{"formula": "Al2Cl8Ti", "sg": "C2/c, No. 15", "case": "point defect V(Al)^{0}, 44-site supercell", "xc": "rVV10", "total spin moment per cell [μB]": 5, "maximum atom-resolved spin moment [μB]": 1.442}
{"formula": "FePt6Cu", "sg": "P4/mmm", "case": "Zn substituting for Cu, 1 in 4", "xc": "SOGGA", "remark": "doubtful: it includes the strain energy of another functional's geometry", "energy of substitution [eV]": -0.9}
{"formula": "V8AlGe2", "sg": "C2/m", "case": "(001) surface, 5.6 Å film", "xc": "r2SCAN+D3(BJ)-ATM", "density of states within about 0.2 eV of the Fermi energy [states/eV per atom]": 1.133}
{"formula": "Ni2Sn3", "sg": "P63/mmc", "xc": "PBEsol", "lowest ω_opt(Γ) (< 0 if imaginary) [cm-1]": 65.34}
{"formula": "BaCd2Rb2Se4", "sg": "C2/m, No. 12", "xc": "TPSSh", "computed electronic band gap [eV]": 2.2}
{"formula": "AgFeI4", "sg": "I-4, No. 82", "case": "point defect Se(I), Se doping level: 5%", "xc": "r2SCANh", "remark": "not the ground state; doubtful", "computed widest gap in the density of states around E_F [eV]": 0.679, "computed E_LUMO − E_HOMO [eV]": 0.679}
{"formula": "AsAuKRb", "sg": "Ama2, No. 40", "xc": "r²SCAN", "remark": "doubtful", "hole effective mass m_h* harmonically averaged over directions [m_e]": 1.810}
{"formula": "Al8Cr5", "sg": "R3m, No. 160", "case": "point defect Mo(Cr) (next to 3 Al and 9 Cr), 1 out of 10", "xc": "PBEsol+DMFT", "largest lasting magnetic moment of any d shell in the paramagnetic regime [μB]": 1.580, "max. d-shell μ_inst [μB]": 2.524}